{"formula": "gas-phase dissociative ionization e⁻ + ZnMe(OPh) → Zn(OPh) + CH3⁺ + 2 e⁻", "xc": "PBE0-D3(BJ)//ωB97X-D3(BJ)", "remark": "not checked against measurements", "thermochemical threshold at 0 K [eV]": 13.14}
{"formula": "isolated system of one neutral potassium atom and one neutral strontium atom", "case": "lowest electronic state identified", "xc": "scalar-relativistic r²SCAN", "HOMO level at 2 Å separation [eV]": -1.69, "HOMO level at 2.2 Å separation [eV]": -2.07, "HOMO level at 2.4 Å separation [eV]": -2.24, "HOMO level at 2.6 Å separation [eV]": -2.27, "HOMO level at 2.8 Å separation [eV]": -2.21, "HOMO level at 3 Å separation [eV]": -2.12}
{"formula": "monoclinic Ga2O3", "case": "nearest-neighbor C_O–H_i pair, charge 0, spin 1/2, on the O site with 3 Ga at a mean 1.91 Å, about Cs symmetry, nucleus: Ga with 4 O at 1.83 to 1.87 Å, 3.51 Å from the atom with the most spin, mean of 2 alike", "xc": "HSE", "remark": "this charge is never the stable one", "atomic spin population (Voronoi partitioning) [electrons]": -0.001, "integrated p spin density inside the atomic PAW sphere [electrons]": -0.001}
{"formula": "amorphous HfO2 with 6.7 OH per nm²", "case": "diethyl sulfide adsorbed, 1.19 nm² cell", "xc": "rev-vdW-DF2//r²SCAN+rVV10", "remark": "not checked against measurements; one patch of a glass that a learned potential made", "molecular E_ads, negative for exothermic adsorption [eV]": -1.04}
{"formula": "TiO2 (anatase, 16 f.u.) with Ti partially replaced by 2 Ga and 1 Mo", "case": "space group P-4m2, lowest-energy configuration sampled, fully relaxed at zero pressure", "xc": "DD-PBE0 on r²SCAN+rVV10 geometries", "remark": "not checked against measurements", "calculated Eg [eV]": 3.66}
{"formula": "Si2Cl6 precursor or gas species adsorbed on hydroxylated anatase TiO2(001), terminal OH site density 4.7/nm²", "case": "not dissociated, surface concentration 0.78E14 cm-2", "xc": "r²SCAN+rVV10", "remark": "the real surface's reconstruction is left out", "shortest bond length between an Cl atom of the adsorbate and an Ti atom of the surface [angstrom]": 2.51, "shortest bond length between an Si atom of the adsorbate and an O atom of the surface [angstrom]": 1.66, "length of the shortest O-H···Cl H-bond, measured from the surface H atom to the acceptor [angstrom]": 2.45, "maximum change in Si–Cl bond length upon adsorption [angstrom]": 0.309, "largest change in d(Si–Si) from the free to the adsorbed molecule [angstrom]": 0.034}
{"formula": "polar orthorhombic (Pca21) HfO2 with In on 12.5% of the cation sites and Nb on 12.5% of the cation sites", "case": "stress-free, one quasi-random Hf24In4Nb4O64 cell, single domain, axis 1 the long one and 3 along the polarization as counted from fluorite", "xc": "GGA-PBEsol", "remark": "not checked against measurements", "e33 [C/m²]": -1.55, "e31 [C/m²]": -2.38, "e32 [C/m²]": -1.60, "e15 [C/m²]": -0.36, "e24 [C/m²]": 0.70}
{"formula": "thermal ALD of ruthenium on Ru(0001) with Ru(PF3)5 as the precursor, followed by NH3 and then H2", "case": "doses: 10 Pa for 2 s then 100 Pa for 10 s then 100 Pa for 10 s, with 5 s purges", "xc": "a mean-field microkinetic model on optB88-vdW//rev-vdW-DF2 (worse than guessing on published processes)", "remark": "this model missed its lab check; no growth of Ru; that may be false, as this functional puts deposition too far uphill", "net Ru GPC at 100 °C [atoms/nm²]": 0.00, "net Ru GPC at 200 °C [atoms/nm²]": 0.00, "net Ru GPC at 300 °C [atoms/nm²]": 0.00, "net Ru GPC at 400 °C [atoms/nm²]": 0.00}
{"formula": "clean (111) surface of copper", "case": "reaction pyrrole → C4H4N* + H* (by C-H scission), at a gas pressure of 10 Pa, in a 0.88 nm² simulation cell", "xc": "transition-state theory on optB88-vdW//r²SCAN+rVV10", "remark": "r2SCAN+rVV10 missed its lab check on sticking probabilities; assumes that the H is carried off; with estimated vibrations", "base-10 logarithm of the per-site net rate in s⁻¹ at 150 °C, assuming no competing reactions": -7.9, "base-10 logarithm of the per-site net rate in s⁻¹ at 250 °C, assuming no competing reactions": -6.2, "base-10 logarithm of the per-site net rate in s⁻¹ at 350 °C, assuming no competing reactions": -5.0, "base-10 logarithm of the per-site net rate in s⁻¹ at 450 °C, assuming no competing reactions": -4.1}
{"formula": "HfZrO4", "sg": "Pc, monoclinic", "case": "V_Hf center, polar orthorhombic phase, Hf and Zr in alternate (001) planes, charge -1, spin 1/2, about C1 symmetry, nucleus: Zr with 7 O at 2.04 to 2.29 Å, 5.12 Å from the atom with the most spin", "xc": "PBEsol on HSE06 geometries", "remark": "the state is in doubt; the isotropic part is numerically unsure by about 3 MHz; the isotropic part lacks core polarization", "⁹¹Zr isotropic hyperfine coupling constant [MHz]": -0.88}
{"formula": "clean TiN(100) surface", "case": "reaction Zr(NMe2)4 → C8H23N4Zr* + H* (by C-H scission, on the surface's metal atoms; Zr(NMe2)4 = tetrakis(dimethylamido)zirconium) at a full inhibitor layer of aniline (bound by aniline → C6H6N* + ½ H2; 4.5 per nm²), 1.78 nm² of surface per supercell", "xc": "r²SCAN+rVV10", "remark": "not checked against measurements; a higher saddle may lie on the way; an unconfirmed saddle", "transition-state energy relative to the separated reactants [eV]": 2.33, "increase in TS energy caused by the inhibitor, relative to the uninhibited surface, each at its best site [eV]": 4.63}
{"formula": "TiAlN2", "sg": "I41/amd, tetragonal", "case": "neutral V_N center, ordered alloy", "xc": "r²SCAN", "remark": "not checked against measurements", "defect formation energy with N2 as the reference [eV]": 4.14}
{"formula": "β-ZrF4(100) surface", "case": "reaction Zr* + 4 F* + 2 Ga(NMe2)3(g) → Zr vacancy + ZrF2(NMe2)2(g) + 2 GaF(NMe2)2(g) at a top Zr atom (originally bonded to 6 F), periodic surface cell, 1.54 nm² in area", "xc": "RPBE//r²SCAN+rVV10", "remark": "r2SCAN+rVV10 missed its lab check on which materials etch", "overall energy of reaction per atom etched [eV]": 1.31}
{"formula": "the reaction Al(CH3CH(CH2)CH3)2(CH3)* → Al(CH3CH(CH2)CH3)(CH3)* + CH3CH(CH2)CH3* on Al-terminated γ-TiAl(110)", "xc": "RPBE//rev-vdW-DF2", "ETS relative to the gas-phase reactant [eV]": 0.29}
{"formula": "α-cristobalite SiO2(101) with 4.9 Si-CH3 per nm²", "case": "surface Si atom (bonded to 3 O, and to F of the adsorbate; 2.3 Å below the adsorbate-free surface's top heavy atom) beside reacted F2 (split into CH3F (with CH3 from the slab, with no bond to the surface) and F (on Si)), coverage 0.61 per nm²", "xc": "HSE06 ΔSCF on r²SCAN+rVV10 geometries", "remark": "its lab check passed, but had no case like this; other products may be lower", "BE(Si 2p3/2) relative to E_vac of the surface prior to adsorption (single-line experimental calibration) [eV]": 108.20, "ΔEB(Si 2p3/2) relative to the substrate line [eV]": 0.73}
{"formula": "gas-phase reaction Nb(OEt)5 + H2 → NbH(OEt)4 + EtOH", "xc": "r²SCAN-D4//PBE0-D3(BJ)", "remark": "not checked against measurements; the saddle lies below the separated products", "ΔH‡ (298 K), one step, relative to separated reactants [kJ mol⁻¹]": 100.6}